{"formula": "Sc4WRu5", "sg": "P4/mmm", "xc": "r2SCAN", "mean Bader basin volume (Sc) [Å³]": 9.9, "mean Bader basin volume (W) [Å³]": 14.6, "mean Bader basin volume (Ru) [Å³]": 21.1}
{"formula": "Y2IrPdGa4", "sg": "Amm2", "xc": "r2SCAN", "mean Bader basin volume (Y) [Å³]": 15.2, "mean Bader basin volume (Ir) [Å³]": 24.7, "mean Bader basin volume (Pd) [Å³]": 21.5, "mean Bader basin volume (Ga) [Å³]": 17.3}
{"formula": "WMoB2", "sg": "I4_1md", "xc": "r2SCAN", "mean Bader basin volume (W) [Å³]": 13.0, "mean Bader basin volume (Mo) [Å³]": 12.3, "mean Bader basin volume (B) [Å³]": 8.0}
{"formula": "Sc6Ag5Al", "sg": "Cmmm", "xc": "r2SCAN", "mean Bader basin volume (Sc) [Å³]": 12.2, "mean Bader basin volume (Ag) [Å³]": 27.8, "mean Bader basin volume (Al) [Å³]": 26.5}
{"formula": "C12H11N5O2S", "sg": "P-1", "xc": "r2SCAN+rVV10", "mean Bader basin volume (C) [Å³]": 9.5, "mean Bader basin volume (H) [Å³]": 5.9, "mean Bader basin volume (O) [Å³]": 14.6, "mean Bader basin volume (N) [Å³]": 13.3, "mean Bader basin volume (S) [Å³]": 32.5}
{"formula": "GdScBr6", "sg": "C2", "xc": "r2SCAN+rVV10", "mean Bader basin volume (Gd) [Å³]": 16.9, "mean Bader basin volume (Sc) [Å³]": 10.3, "mean Bader basin volume (Br) [Å³]": 38.6}
{"formula": "SrAg6Zn6", "sg": "Immm", "xc": "r2SCAN", "mean Bader basin volume (Sr) [Å³]": 17.8, "mean Bader basin volume (Ag) [Å³]": 19.4, "mean Bader basin volume (Zn) [Å³]": 14.9}
{"formula": "VP3O9", "sg": "P2_12_12_1", "xc": "r2SCAN+U", "mean Bader basin volume (V) [Å³]": 8.0, "mean Bader basin volume (P) [Å³]": 2.8, "mean Bader basin volume (O) [Å³]": 15.2}
{"formula": "ZrFeZn", "sg": "Imma", "xc": "r2SCAN", "mean Bader basin volume (Zr) [Å³]": 15.8, "mean Bader basin volume (Fe) [Å³]": 15.9, "mean Bader basin volume (Zn) [Å³]": 15.8}
{"formula": "RbFeBP2O8(OH)", "sg": "P2_1/c", "xc": "r2SCAN+U", "mean Bader basin volume (Rb) [Å³]": 26.9, "mean Bader basin volume (Fe) [Å³]": 7.5, "mean Bader basin volume (H) [Å³]": 3.0, "mean Bader basin volume (B) [Å³]": 1.1, "mean Bader basin volume (P) [Å³]": 2.8, "mean Bader basin volume (O) [Å³]": 15.5}
{"formula": "AgTa3S6", "sg": "P63/mcm", "xc": "r2SCAN", "mean Bader basin volume (Ag) [Å³]": 18.7, "mean Bader basin volume (Ta) [Å³]": 12.9, "mean Bader basin volume (S) [Å³]": 23.5}
{"formula": "Sc5Co2", "sg": "C2/c", "xc": "r2SCAN", "mean Bader basin volume (Sc) [Å³]": 14.5, "mean Bader basin volume (Co) [Å³]": 32.4}
{"formula": "CoF3", "sg": "C2/c", "xc": "r2SCAN+U", "mean Bader basin volume (Co) [Å³]": 7.1, "mean Bader basin volume (F) [Å³]": 13.6}
{"formula": "Ca2YNbO6", "sg": "P2_1/c", "xc": "r2SCAN", "mean Bader basin volume (Ca) [Å³]": 11.9, "mean Bader basin volume (Y) [Å³]": 12.1, "mean Bader basin volume (Nb) [Å³]": 8.8, "mean Bader basin volume (O) [Å³]": 14.3}
{"formula": "Lu2Co2Al", "sg": "Immm", "xc": "r2SCAN", "mean Bader basin volume (Lu) [Å³]": 15.4, "mean Bader basin volume (Co) [Å³]": 21.1, "mean Bader basin volume (Al) [Å³]": 14.3}
{"formula": "HgGeF6", "sg": "R-3", "xc": "r2SCAN", "mean Bader basin volume (Hg) [Å³]": 18.0, "mean Bader basin volume (Ge) [Å³]": 5.4, "mean Bader basin volume (F) [Å³]": 13.9}
{"formula": "La4IrZn", "sg": "F-43m", "xc": "r2SCAN", "mean Bader basin volume (La) [Å³]": 28.6, "mean Bader basin volume (Ir) [Å³]": 31.3, "mean Bader basin volume (Zn) [Å³]": 29.6}
{"formula": "Ta4NbMo3", "sg": "Pmmm", "xc": "r2SCAN", "mean Bader basin volume (Ta) [Å³]": 16.2, "mean Bader basin volume (Nb) [Å³]": 16.4, "mean Bader basin volume (Mo) [Å³]": 18.1}
{"formula": "Ag4Au4In3", "sg": "Immm", "xc": "r2SCAN", "mean Bader basin volume (Ag) [Å³]": 17.5, "mean Bader basin volume (Au) [Å³]": 21.6, "mean Bader basin volume (In) [Å³]": 17.0}
{"formula": "La3Sc2S7", "sg": "C2/m", "xc": "r2SCAN", "mean Bader basin volume (La) [Å³]": 20.8, "mean Bader basin volume (Sc) [Å³]": 10.8, "mean Bader basin volume (S) [Å³]": 28.3}
{"formula": "Ca3ZnGa3", "sg": "C2/m", "xc": "r2SCAN", "mean Bader basin volume (Ca) [Å³]": 15.6, "mean Bader basin volume (Zn) [Å³]": 22.7, "mean Bader basin volume (Ga) [Å³]": 32.5}
{"formula": "Sc3ZrNi2", "sg": "Pmc2_1", "xc": "r2SCAN", "mean Bader basin volume (Sc) [Å³]": 12.6, "mean Bader basin volume (Zr) [Å³]": 18.4, "mean Bader basin volume (Ni) [Å³]": 27.8}
{"formula": "Rb2VTeSe2", "sg": "C2/m", "xc": "r2SCAN+rVV10", "mean Bader basin volume (Rb) [Å³]": 29.8, "mean Bader basin volume (V) [Å³]": 11.9, "mean Bader basin volume (Te) [Å³]": 55.0, "mean Bader basin volume (Se) [Å³]": 42.1}
{"formula": "K6CoSe4", "sg": "P63mc", "xc": "r2SCAN+rVV10", "mean Bader basin volume (K) [Å³]": 22.7, "mean Bader basin volume (Co) [Å³]": 14.7, "mean Bader basin volume (Se) [Å³]": 45.2}